Computed values

NaAgClBr in R3m, (11-20) surface, 6.2 Å film | HSE06 hybrid DFT | electron affinity 2.62 eV
Sb2SeTe2 in R3m, 2D sheet, 1 ML | HSE06@PBE (remark: doubtful) | electron affinity 4.34 eV
Bi2Te3 in R-3m, sheet, 2 layers | HSE06@PBE | electron affinity 4.24 eV; vs measured: Bi2Te3 (R-3m): electron affinity = 5.2 eV
3R-MoS2, 2D sheet, 1 ML | HSE06@PBE | electron affinity 3.67 eV; vs measured: MoS2 (P63/mmc): electron affinity = 4 eV
Al3GaTe2SeS, 2D sheet | PBEsol+D3 (remark: doubtful) | electron affinity 4.02 eV
NaCuSe in P4/nmm, (100) facet, thickness t = 10.1 Å | revPBE | electron affinity 3.16 eV
ordered CdSe0.5Te0.5 in P3m1, (11-20) facet, thickness t = 4.4 Å | HSE06@PBE | electron affinity 3.31 eV
Cd2MgS3 in P3m1, (11-20) facet, thickness t = 4.1 Å | optB86b-vdW | electron affinity 3.84 eV
Al3PAsSb in Imm2, (010) facet, thickness t = 4.1 Å | HSE06 hybrid DFT | electron affinity 3.40 eV
β-Ge3N4 in P63/m, (0001) surface, 7.7 Å film | DFT-LDA | electron affinity 5.42 eV
Na4MgTe2Cl2 in I4/mmm, (100) surface, 8.8 Å film | HSEsol | electron affinity 2.90 eV
BN in P-6m2, 2D sheet, layer count 3 | rev-vdW-DF2 | electron affinity 1.57 eV; vs measured: BN (cubic, F-43m): electron affinity = -0.3 eV
Ge3SSeTe in P3m1, (11-20) facet, thickness t = 9.9 Å | DFT-LDA | electron affinity 4.31 eV
rucklidgeite (PbBi2Te4), 2D sheet, layer count 2 | HSE06 hybrid DFT | electron affinity 4.35 eV
B1 AlN, (110) facet, thickness t = 22.9 Å | DFT (PBEsol) | electron affinity 3.34 eV; vs measured: AlN (P63mc): electron affinity = 1.9 eV
MgV2O6 in C2/m, (010) facet, thickness t = 3.5 Å | DFT (PBEsol) | electron affinity 5.01 eV
In2GaAl3P3As3 in Cm, (010) facet, thickness t = 6.1 Å | DFT (PBEsol) | electron affinity 4.82 eV
rock-salt BaO in Fm-3m, (001) surface, 5.5 Å film | HSE06@PBE | electron affinity 1.02 eV; vs measured: BaO (Fm-3m): electron affinity = 1 eV (single crystal, approximate value, optical)
CdTeMoO6 in P-421m, sheet, 1 layer | rev-vdW-DF2 | electron affinity 5.03 eV
MgHg2STe2 in P3m1, (11-20) facet, thickness t = 8.9 Å | r2SCAN meta-GGA | electron affinity 4.23 eV
Pb2ZrTiO6 in Amm2, (010) facet, thickness t = 12.0 Å | DFT (PBEsol) | electron affinity 3.11 eV
NaBiF4 in R-3m, (11-20) facet, thickness t = 4.1 Å | PBE0@PBE | electron affinity 1.80 eV
Sb2Se2Te in R-3m, 2D sheet, layer count 2 | PBE+D4 | electron affinity 4.64 eV
PbO in P4/nmm, sheet, 4 layers | HSE06 hybrid DFT | electron affinity 2.43 eV